Computed values

Crystal, Space group, Functional, Volume [Å³/atom]
Sr2CdUS5, Cmc2_1, r²SCAN+rVV10, 25
Co2PdPt6, C2/m, r²SCAN, 15
HfRh6Sb, P4/mmm, r²SCAN, 15
Ti4AlC2Se, P-6m2, r²SCAN, 14
AcBeThN3, P21/m, r²SCAN, 16
La5GaTe8, I-4, r²SCAN+rVV10, 32
Rb4PrAc3O8, R-3m, r²SCAN, 21
ZrCo4Si2, P4_2/mnm, r²SCAN, 13